DFT results

Crystal, Space group, Case, Functional, Remark, Result
AgBaSb, I4_1md, "(100)-oriented surface, slab thickness = 9.4 Å", PBEsol, -, surface energy σ 0.8 J m⁻²
InPt2Y2, P4/mbm, -, r2SCAN, -, atomic volume 22 Å³ per atom
As3BiSb2Sc6, C2/m, -, r2SCAN, -, N(E) within ~0.4 eV of EF 0.174 states/eV per atom
GaMgNi2, P4/mmm, -, PBEsol+DMFT, -, largest lasting magnetic moment of any d shell in the paramagnetic regime 0.067 Bohr magnetons; instantaneous d-shell moment (maximum over sites) 0.918 Bohr magnetons; mass enhancement m*/m 1.247
PdPt3W2, Pmm2, "(110)-oriented surface, slab thickness = 4.5 Å", r2SCAN, -, mean nearest-neighbour distance 2.598 Å; height difference between the highest and lowest nuclei in the film 2.374 Å; minimum distance between any two atoms 2.466 Å
LiNa3O5W, P-1, "(100)-oriented surface, slab thickness = 10.4 Å", HSE06, -, electron affinity χ 0.7 eV
Au5Zn2Ga2, -, "(001) film, about 10 Å thick (on the ordered crystal's own axes), with Ag for the outermost Au", BEEF-vdW, -, N(E) within ~0.2 eV of EF 0.262 states/eV per atom
B4ScV, P6/mmm, "(11-20)-oriented surface, slab thickness = 7.6 Å", HSE06, -, E_vac − EF 4.5 eV
In2Ga4N5As, P3, -, r2SCAN, -, lattice parameter a 5.957 Å; cell length c 5.531 Å
Sc2CoNiGa10, P4/mmm, "neutral Sc-on-Ga antisite (next to 2 Co, 7 Ga and 2 Sc), 28-atom cell, from the pure elements", LDA, doubtful: it includes the strain energy of another functional's geometry, E_f -0.2 eV
Bi2Hf4PSb, P-3m1, "Ag_Sb center, 1-in-4 replacement", LDA, -, N(E) within ~0.4 eV of EF 0.449 states/eV per atom
AuCa4Pt, C2/c, "(001)-oriented surface, slab thickness = 5.5 Å", PBEsol, -, surface energy σ 0.7 J m⁻²
L21 AlFe2Mn, -, "(110)-oriented surface, slab thickness = 4.0 Å", r2SCAN+rVV10, not the ground state, net spin moment 1.9 μB/atom
BiCHf2, P6_3/mmc, -, PBEsol, -, enthalpy of formation -0.7 eV atom⁻¹
MoN2Ti, P6_3/mmc, "W_Mo center, 1-in-8 replacement", AM05, doubtful: it includes the strain energy of another functional's geometry, substitution energy E_sub 0.1 eV
CoFe2Ni2, R-3m, "(10-11)-oriented surface, slab thickness = 8.6 Å", r2SCAN, -, mean nearest-neighbour distance 2.388 Å; height difference between the highest and lowest nuclei in the film 7.267 Å; minimum distance between any two atoms 2.357 Å
Cu3Sn, P6_3/mmc, "Cd_Cu center, 1-in-18 replacement", HSE03, -, N(E) within ~0.4 eV of EF 0.214 states/eV per atom
SrCa3Ge2, Pmc21, "(110) surface, 8.5 Å film", PET-OMat-S (machine-learned potential), -, surface energy σ 0.6 J m⁻²
Ag2Ga9Mg3, C2/m, -, r2SCAN+SOC, doubtful, N(E) within ~0.4 eV of EF 0.250 states/eV per atom
Al4GaIr5, P4/mmm, "neutral Ga_Al center (site 2 of 2), 40-atom supercell, elemental reference states", HSE06, doubtful: it includes the strain energy of another functional's geometry, E_f 1.2 eV
NbPd8Ti2, C2/m, -, r2SCAN+D3(BJ)-ATM, -, atomic volume 15 Å³ per atom
Mo3N2W, P-4m2, "neutral N_i center, calculated in a cell of 24 atoms", LDA, -, N(E) within ~0.4 eV of EF 0.558 states/eV per atom
NbVO5, C2, "neutral V-on-Nb antisite, 28-atom cell, from the pure elements", HSE06, doubtful: it includes the strain energy of another functional's geometry, E_f 2.4 eV
Al3As3In4P4, Cm, "Se_As center (site 2 of 3), 1-in-9 replacement", SCAN+rVV10, -, theoretical widest gap in the density of states around EF 1.180 eV; theoretical gap between the highest occupied and lowest unoccupied levels 0.000 eV